Computed values

crystal  space group  functional  result
ScTaGa2Si2  C2  PET-OMAD-S (machine-learned potential)  Hill-averaged shear modulus GH 45.75 GPa; Young's modulus (Voigt–Reuss–Hill average) 121.9 GPa
HfZr2N3  I4/mmm  MACE-MPA-0 (machine-learned potential)  Hill-averaged shear modulus GH 127.6 GPa; Young's modulus (Voigt–Reuss–Hill average) 328.7 GPa; C11 422.9 GPa; C12 213.7 GPa; C13 143.7 GPa; C33 478.3 GPa